With RPBE on rescaled rev-vdW-DF2 geometries, we obtain for substitutional Sn at the Ru site 2.1 Å below the Al/Ru-terminated RuAl(110) surface (remark: the same calculation in rev-vdW-DF2 missed its lab check on pure metals) a substitutional defect formation energy with chemical potentials from solid α-Sn and solid Ru of 1.00 eV and an energy change on moving the impurity to this site from an equivalent site 4.2 Å below the surface of -0.48 eV.

With PBEsol, we obtain for Si substituting for Ru at the coincidence interface of RuAl(110) with O-terminated α-quartz SiO2(0001) (one solute atom per 1.26 nm², matched at 10:6 surface cells, rotated by 0°, SiO2 strained by 1.1% and -1%) (remark: the same calculation in r2SCAN missed its lab check; an idealized interface, with no sites tried inside the SiO2; the partner has distorted; the interface was relaxed in a higher electronic state; the conductor would break within itself first; the fracture surfaces are metastable; the bare oxygen-rich face may have a lower form) a ΔW_sep per solute atom (Rice-Wang), solute on the RuAl fracture surface, negative for embrittlement of 0.17 eV.

With optB88-vdW//rev-vdW-DF2, we obtain for Si2H6 adsorbed on a silicon-terminated C54 TiSi2(111) surface already carrying 1.7 C6H6 per square nanometer (in-plane cell area 1.82 nm²) (remark: the same calculation in rev-vdW-DF2 missed its lab check on clean surfaces; an adsorbed state may be short-lived; it may split as it lands) a surface binding energy of the adsorbate, Eb (negative if bound) of -0.69 eV.

Calculations on ZnTe (F-43m) with Cu on 6.25% of the Zn sites (1.1×10²¹ cm⁻³) (periodic array of neutral dopants, at the undoped r2SCAN+rVV10 lattice, no spin-orbit coupling) with LAK on r2SCAN geometries (remark: not checked against measurements) yield a calculated bandgap of the undoped material of 2.134 eV.

With r2SCAN, we obtain for an O vacancy with extra NH, near the a-SiO2/a-InGaZnO4 interface (at a depth of 0.3 Å in amorphous SiO2 from interface 1) (remark: one site in one model; the passivant doesn't stay bonded at the defect; not checked against measurements) a NH-radical binding energy (bound if >0), q = +1 before and after binding of 5.46 eV.

Calculations on one He atom on free-standing monolayer 1H-MoS2 with a vacancy of one Mo and all its six S neighbours with r2SCAN+rVV10 (remark: r2SCAN+rVV10 missed its lab check on the few such cases measured) yield an Ead at the equilibrium physisorption distance (negative means bound) of -0.016 eV.

Calculations on Bi on Ge's site next to C on Ge's site in diamond-cubic Ge [Fd-3m] (in its lowest form at each charge) with r2SCAN yield a lowest principal value of the elastic dipole tensor for q = -1, EF = E_VBM (positive = expansive) of -5.6 eV, a second-largest principal value of the elastic dipole tensor Pij at q = -1 with the Fermi level at the valence band edge (positive sign for expansion) of -5.6 eV and a largest principal elastic dipole component, q = -1, Fermi level referenced to and set at the VBM (positive sign for lattice dilation) of 8.2 eV.

Calculations on an O atom (bonded to 2 Ga and 1 Zn; 2.65 Å from the defect) at an O vacancy holding two H (charge +2; as one H on metal and a hydroxyl; the missing O was bonded to 2 Ga and 1 Zn; nearest metals Ga at 1.8 Å, Ga at 2.1 Å, Zn at 2.5 Å, Ga at 2.9 Å and Ga at 3.1 Å) in amorphous gallium-zinc oxide (5:1 Ga:Zn) with r2SCAN (remark: not checked against measurements; a learned potential made the glass; without the cell's charged background, about 0.2 eV higher per unit of positive charge; with the core hole its sign may differ) yield a ΔEB(O 1s, initial state) with respect to the pristine-film O average of 0.00 eV and an O 1s binding energy shift without final-state effects, relative to the same atom in the absence of the defect of 0.16 eV.

Calculations on Os on Ga's site in zinc-blende GaAs [F-43m] (charge 0, spin 1/2, about C3v symmetry, nucleus: As with 4 Ga at 2.45 Å, 6.12 Å from the atom with the most spin, mean of 3 alike) with HSE06 (remark: sensitive to the k-mesh) yield a Voronoi spin population of the atom of 0.009 electrons, a s-orbital spin population in the atom's PAW sphere of 0.002 electrons and an integrated p spin density inside the atomic PAW sphere of 0.003 electrons.

With a mean-field microkinetic model on rev-vdW-DF2 (worse than guessing on published processes), we obtain for thermally driven ALD of Ni2Al3 on (10-11)-oriented, Al-terminated Ni2Al3 with the pulse sequence Ni(MeNC(Me)NMe)2 → Al(CH3)3 (doses: 10 Pa for 2 s then 100 Pa for 10 s, with 5 s purges, Me-amd: N,N'-dimethylacetamidinate) (remark: this model missed its lab check; growth from the precursor alone may be false; the precursor already loosens a ligand as it lands; the model has no sink for the precursor's carbon, so any that stays limits growth; saturation is unsure, as dense layers rebuild the surface; no growth of Ni2Al3, with solid C favoured; that may be false, as this functional puts deposition too far uphill; a gap in growth may be false, as a full layer can jam in the model) a net growth per cycle (GPC) of Al at 200 °C of 0.00 atoms/nm² and a net growth per cycle (GPC) of Ni at 200 °C of 0.00 atoms/nm².

Calculations on an O atom (neighbours Zn at 2.01 Å (which has 4 O), Zn at 2.02 Å (4 O), In at 2.17 Å (5 O), In at 2.36 Å (5 O); 2.58 Å from the defect) at an O vacancy (charge +2; the missing O was bonded to 2 In and 2 Zn; nearest metals In at 2.4 Å, In at 2.5 Å, Zn at 2.5 Å, Zn at 2.9 Å and Zn at 2.9 Å) in amorphous indium-zinc oxide (1:3 In:Zn) with LAK on r2SCAN geometries (remark: such values missed their lab check; a learned potential made the glass; the sign means little, as η is near 1) yield an oxygen-17 quadrupolar coupling C_Q of -1.96 MHz and a quadrupolar asymmetry parameter ηQ of 0.90.

With optB88-vdW//rev-vdW-DF2, we obtain for the reaction SiH2Cl2* → SiHCl2* + H* on Si-terminated CoSi2(111) precovered with 1.3 iPr-amd per nm² (1.49 nm² cell, iPr-amd: N,N'-diisopropylacetamidinate) (remark: the same calculation in rev-vdW-DF2 missed its lab check on clean surfaces' barriers; the clean surface's cell may differ in width; the clean surface's value is doubtful; it binds differently on the clean surface) a coverage-induced shift of the transition-state energy from its clean-surface value, both relative to the gas phase of 0.44 eV.

With r2SCAN with HSE06 band edges, we obtain for a substitutional iridium impurity at the zinc site (Ir(Zn)) in ordered ZnSe0.25S0.75 [No. 215] (atomically ordered alloy) (remark: spin-orbit coupling matters here, and is left out; less sure for a partly filled d or f shell; a charge may not be stable; the host's gap may be too narrow) an E(-/2-) - E_VBM of 2.85 eV and an E_CBM - E(-/2-) of 0.19 eV.

Calculations on TS3 of aqueous Si-Ge bond cleavage in SiH2(OH)-GeH3 (a SiGe cluster model) by HF2⁻ with NH4⁺ (3 further explicit waters, etchant at 1 mol/L, its parts already together, associative path; at this point: 3 H transfers) with B3LYP-D4/C-PCM yield a r(Si–Ge_leaving) of 4.184 Å and a magnitude of the imaginary vibrational frequency of 1266 cm-1.

With r2SCAN, we obtain for a Zn atom (bonded to 4 O; 3.60 Å from the defect) at interstitial H (charge +1; as a hydroxyl; nearest metals Ga at 2.4 Å, Zn at 2.6 Å, Ga at 2.7 Å, Zn at 2.9 Å and Ga at 3.1 Å) in amorphous gallium-zinc oxide (1:1 Ga:Zn) (remark: such values missed their lab check; a learned potential made the glass) a ⁶⁷Zn quadrupole coupling constant (C_Q) of -20.3 MHz and a quadrupolar asymmetry parameter ηQ of 0.70.

With HSE06 on r2SCAN geometries, we obtain for an O atom (bonded to 1 Ga and 3 Zn at 1.88 to 2.15 Å) (the lower in coupling of 2 such) in amorphous gallium-zinc oxide (1:2 Ga:Zn) (non-defective cell, melt-quench realization 3) (remark: such values missed their lab check; a learned potential made the glass) an oxygen-17 quadrupolar coupling C_Q of -2.75 MHz.

Calculations on the etch reaction PdCl2(s) + CH3CN(g) → PdCl2(CH3CN)(g) of bulk PdCl2 [Pnnm] with HSE06-D3(BJ)//r2SCAN+rVV10 (remark: only r2SCAN+rVV10 has a lab check's verdict) yield a net reaction energy per atom removed of 1.70 eV.

With DD-PBE0 on HSE06 geometries, we obtain for the phosphorus-boron pair (P(C)–B(C)) in 4H-silicon carbide (4H polytype, charge +1, spin 1/2, on the quasi-cubic site of C and the quasi-cubic site of C, about C1 symmetry, nucleus: P with 4 Si at 2.15 to 2.17 Å, part of the defect, 3.02 Å from the atom with the most spin) (remark: the isotropic part lacks core polarization) an isotropic component of the phosphorus-31 hyperfine tensor of 69.0 MHz and a ³¹P anisotropic hyperfine coupling constant b (A∥ = a + 2b) of 37.9 MHz.

With a mean-field microkinetic model on rev-vdW-DF2 (worse than guessing on published processes), we obtain for thermal ALD of Ir on Ir(211) using Ir(acac)3 and O3 (doses: 10 Pa for 2 s then 100 Pa for 10 s, with 5 s purges, acac: acetylacetonate) (remark: this model missed its lab check; every site acts as a step edge in the model; the model has no sink for the precursor's carbon, so any that stays limits growth; no sign that the precursor is stable; crowding rests on a rough rule; saturation is unsure, as dense layers rebuild the surface; rests on which adsorbates are assumed to crowd each other; the precursor may go on decomposing, so the real window may end far lower; the film may be impure; near this end, the outcome rests on a by-product's vapour pressure, which is very unsure; near this end, etching may be this functional's error) a maximum ALD window temperature in a 50–400 °C scan of 375 °C.

Calculations on an O atom (bonded to 2 In and 2 Ga; 2.86 Å from the defect) at an O vacancy holding one H (charge -1; as H on metal; the missing O was bonded to 1 In and 2 Ga; nearest metals Ga at 1.9 Å, In at 2.0 Å, Ga at 2.5 Å, Zn at 2.7 Å and In at 3.1 Å) in amorphous 1:2:1 indium-gallium-zinc oxide with HSE06 on r2SCAN geometries (remark: such values missed their lab check; a learned potential made the glass; metals trap two of the electrons, and in HSE06 such forms are almost never as stable as charge +1; includes a lasting rearrangement of the glass) yield an oxygen-17 quadrupolar coupling C_Q of -2.29 MHz.

With PBEsol, we obtain for a 2-atom rhenium cluster adsorbed on θ-TaN(0001) whose next N sites are all filled by NH (unreacted with the surface) (remark: the same calculation in r2SCAN+rVV10 missed its lab check; rests on an intact structure that is metastable against reacting with the surface; an idealized termination; the flat form isn't level) an energy of the non-flat (heaped or upright) geometry referenced to the flat-lying geometry of -1.19 eV.

Calculations on the recoil ejection of SiH from the surface of initially bare Si(100), with buckled dimers (p(2×2)), then modified (added HBr: 0.8 per nm²) (kick along the outward normal to the group SiH as a whole, which has 3 Si-Si bonds to the surface and whose Si lies 2.02 Å below the highest atom, 1.18 nm² cell at 0 K, one trajectory after a recoil of 8.174 eV) with r2SCAN molecular dynamics yield a max. displacement in the slab as the SiH group gets clear of 1.41 Å.

Calculations on a-SiOₓ, x = 1.75, with a single Ir interstitial (energetically preferred site of each cell, arithmetic mean over cells) with DD-PBE0 on r2SCAN geometries (remark: not checked against measurements; the glass is a bond-switching model) yield an E(+/0) - E_VBM of 3.85 eV and an E(0/-) - E_VBM of 4.25 eV.

With harmonic transition-state theory on RPBE//rev-vdW-DF2, we obtain for dissociation of adsorbed Ir(PF3) into adsorbed Ir and adsorbed PF3 on Si-terminated IrSi(011) (axes b < a < c) precovered with 16.5 Si atoms/nm² (in-plane cell area 1.57 nm²) (remark: the surface itself rearranges; the layer rearranges into a higher form than its reference, and a lower one may exist; only an estimate, as no saddle converged) a log10 k_fwd (s⁻¹) at 200 °C of 2.7, a log10 k_fwd (s⁻¹) at 300 °C of 4.7 and a log10 k_fwd (s⁻¹) at 400 °C of 6.1.